formula, symmetry, case, theory, volume [Å³ per atom]
Na2IrO3, C2/m, -4.5% biaxial strain in the (001) plane, DFT-PBE, 11.1